Simulation summary

Pd2Au3CuSn6 [P-3m1]
functional: PET-OMat-S (machine-learned potential)
K_0: 79 GPa

TaTiPtAl3 [P63mc, No. 186]
functional: PET-OMat-S (machine-learned potential)
K_0: 153 GPa

RhPt4 [I4/m, No. 87]
functional: MACE-MPA-0 (machine-learned potential)
K_0: 247 GPa

NiAuSn6 [R-3, No. 148]
functional: GGA-PBEsol
K_0: 71 GPa

ZrTaNi4 [F-43m, No. 216]
functional: EAM (force field)
K_0: 157 GPa

Mg6Bi2N [Fm-3m, No. 225]
functional: GGA-PBEsol
K_0: 52 GPa

Be2CuGaSe4 [I-42m, No. 121]
functional: r²SCAN
K_0: 76 GPa

Zr2TiNbN4 [P-6m2, No. 187]
functional: GGA-PBEsol
K_0: 285 GPa

Ti6PtTe2 [P-62m, No. 189]
functional: PET-MAD-S 1.6 (machine-learned potential)
K_0: 129 GPa

MgRuIrSn [F-43m]
functional: GGA-PBEsol
K_0: 189 GPa

Mg3Y2 [P4/mmm, No. 123]
functional: MEAM (force field)
K_0: 43 GPa

Cd2SnGeP2As2 [C2]
functional: GGA-PBEsol
K_0: 63 GPa

ZrCoCu2 [I4/mmm]
functional: PET-OMat-S (machine-learned potential)
K_0: 147 GPa

Zr8Ga3Co [P422, No. 89]
functional: GGA-PBEsol
K_0: 117 GPa

Ag2BiSbF8 [I4/mmm]
functional: r²SCAN
K_0: 85 GPa

V7Co6 [R-3m]
functional: GGA-PBEsol
K_0: 247 GPa

Ge2SbS3 [P21/m, No. 11]
functional: rVV10
K_0: 23 GPa

CaCu4Zn2 [I4/mmm, No. 139]
functional: PET-OMat-S (machine-learned potential)
K_0: 85 GPa

Zr4CSb2As [P-3m1]
functional: GGA-PBEsol
K_0: 132 GPa

Nb2Co3Ag [Ama2, No. 40]
functional: PET-OMat-S (machine-learned potential)
K_0: 173 GPa

BaEu2Cu6Al3 [C2/m, No. 12]
functional: r²SCAN
K_0: 58 GPa

Cd3Al2GaAs3Se3 [Cm, No. 8]
functional: GGA-PBEsol
K_0: 61 GPa

Ag3Cu7 [P4mm, No. 99]
functional: GGA-PBEsol
K_0: 148 GPa

Pd2Cu2Sn [C2/m, No. 12]
functional: GGA-PBEsol
K_0: 158 GPa

Ca3Au4Ge2 [C2/m]
functional: PET-OMAD-S (machine-learned potential)
K_0: 68 GPa

La2Cu3Ga6 [P-62m, No. 189]
functional: PET-OMat-S (machine-learned potential)
K_0: 72 GPa

CaYAgAl [F-43m, No. 216]
functional: GGA-PBEsol
K_0: 57 GPa

HfSeH2 [R-3m, No. 166]
functional: rVV10
K_0: 57 GPa

HfNiRu5Zn [Amm2, No. 38]
functional: GGA-PBEsol
K_0: 242 GPa

CaNi4Si6 [I-42m, No. 121]
functional: GGA-PBEsol
K_0: 139 GPa

TiTa2Ge2 [P4/mbm, No. 127]
functional: PET-MAD-S 1.6 (machine-learned potential)
K_0: 157 GPa

Mg4Pt5Al [P4/mmm, No. 123]
functional: PET-OMAD-S (machine-learned potential)
K_0: 136 GPa